First-principles data

formula & space group & system & method & remark & result \\
\hline
orthorhombic Gd$_2$SnO$_5$ & #19 & - & r2SCAN+rVV10 & the magnetic order is undecided & largest site-resolved magnetic moment 6.85 Bohr magnetons; magnetisation μ$_{0M}$ 0.00 T; energy of the lowest non-ferromagnetic order relative to the ferromagnetic state -2 meV per magnetic atom \\
orthorhombic VO$_2$ (vanadium dioxide) & #31 & - & r2SCAN+U & - & altermagnetic (AM) stabilisation energy ΔE = min(E$_{non}$-AM) − min(E$_{AM}$) -30.2 meV per magnetic atom \\
monoclinic Cu$_2$(O$_2$)(SeO$_4$) & #13 & - & r2SCAN+rVV10 & - & mean atomic volume 12.1 Å3/atom \\
ZrNiAg2 & P4/nmm & - & DFT-r2SCAN & - & magnetic moment per atom 0.00 μB per atom \\
tetragonal Cu$_3$Fe$_8$AlO$_{16}$ & #115 & - & r2SCAN+U & - & mean atomic volume 10.7 Å3/atom \\
monoclinic Ba$_3$B$_{19}$O$_7$ & #4 & - & DFT-r2SCAN & - & magnetic moment per atom 0.00 μB per atom \\
Ag2GaAlS4 & I-4 & - & DFT-r2SCAN & - & magnetic moment per atom 0.00 μB per atom \\
Be4P2S & I-4m2 & - & diffusion Monte Carlo on cohesion (with LDA's fixed nodes, against r2SCAN+rVV10) & - & cohesive energy correction ΔE$_{coh}$ from diffusion quantum Monte Carlo -0.39 eV per atom \\
cubic Tl$_3$CuTeSe & #199 & (100) face & r2SCAN+rVV10 & - & ionization potential (IP) 4.28 eV \\
tetragonal YAlB$_4$ & #123 & (112) face & DFT-r2SCAN & - & surface energy per unit area 1.53 J m⁻² \\
monoclinic AlMo$_2$(BO$_3$)$_3$ & #15 & u: 4.3, double counting: following, bands: r2scan, kelvin: 600 & r2SCAN+DMFT at 600 K with U = 4.3 eV & - & magnetic-ion share of the DMFT DOS at the gap edge where that share is smaller (0 if gapless or if a wide band sets the gap) 85 % \\
rhombohedral PbMg$_2$O$_4$ & #160 & - & DFT-HSE06 & - & computed E$_{gap}$ 1.57 eV \\